Calculated properties

## ReRa2LiO6 in Fm-3m
r2SCAN meta-GGA results
CBM effective mass: 1.01 mₑ

## RbAlP in C2/m, -1.6% uniaxial strain along [010]
TASK results
CBM effective mass: 0.66 mₑ

## CaC2 in I4/mmm, +4.5% biaxial strain in the (001) plane
optB88-vdW results
CBM effective mass: 0.47 mₑ

## LiS in P63/mmc, +4.5% biaxial strain in the (0001) plane
DFT-LDA results
CBM effective mass: 0.62 mₑ

## Ag3PS4 in Pmn21
PBEsol+D3 results
CBM effective mass: 0.23 mₑ

## GeH3Cl in Cmc21, at 4 GPa
MGGAC results
remark: doubtful
CBM effective mass: 0.56 mₑ

## C8H5ClN4 in P-1
rVV10 results
remark: doubtful
CBM effective mass: 1.77 mₑ

## AlMg2NaSeS3 in Cm, -1% biaxial strain in the (010) plane
HSE06 hybrid DFT results
CBM effective mass: 0.26 mₑ

## BaLi2SiO4 in I-42m, +1% biaxial strain in the (100) plane
r2SCAN+rVV10 results
CBM effective mass: 0.52 mₑ

## LiAgB2S4 in I-4, +2.25% shear strain between [110] and [001]
DFT (PBEsol) results
CBM effective mass: 0.45 mₑ

## MgTlSbBr6 in P312
HSE06 hybrid DFT results
CBM effective mass: 1.07 mₑ

## Ga4CdSb4Se in R3m
r2SCAN meta-GGA results
CBM effective mass: 0.03 mₑ

## Sn2GeSeTe2 in P3m1
HLE17 results
CBM effective mass: 0.25 mₑ

## MgGaSiN3 in Cc, +2% biaxial strain in the (001) plane
DFT (PBEsol) results
CBM effective mass: 0.29 mₑ

## cubic TiBaO3 in Pm-3m, at 8 GPa
optB88-vdW results
CBM effective mass: 0.55 mₑ
experiment: TiBaO3 (P4mm): electron mass 6.5 m_e (n-type)

## CAl4Cl6O in R3m, at 1 GPa
r2SCAN+D3(BJ)-ATM results
remark: doubtful
CBM effective mass: 1.41 mₑ